When RbAuS3 in C2/c is calculated with r2SCAN+rVV10, the bulk modulus is 18 GPa.
When CsBeSbSe3 in Cmc2_1 is calculated with r2SCAN+rVV10, the bulk modulus is 25 GPa.
When apatite-type Sr5V3O12F is calculated with r²SCAN, the bulk modulus is 76 GPa.
When HfSiAs in P4/nmm is calculated with r²SCAN, the bulk modulus is 131 GPa.
When Ag4HfTe4 in I-42m is calculated with r2SCAN+rVV10, the bulk modulus is 43 GPa.
We ran r²SCAN on Cu2CdGeSe2S2 in C2 and found that its bulk modulus is 70 GPa.
We ran r2SCAN+rVV10 on PtTeBr2 in P-1 and found that its bulk modulus is 26 GPa.
We ran r²SCAN on Ti8ON3 in P2/m and found that its bulk modulus is 207 GPa.
When BaSbO2Br in Cmcm is calculated with r2SCAN+rVV10, the bulk modulus is 46 GPa.
We ran r²SCAN on BaPd3Sn in Imma and found that its bulk modulus is 69 GPa.
We ran r²SCAN on InHf4N3 in P6_3/mmc and found that its bulk modulus is 198 GPa.
We ran r²SCAN on Ba3B2S6 in C2/c and found that its bulk modulus is 34 GPa.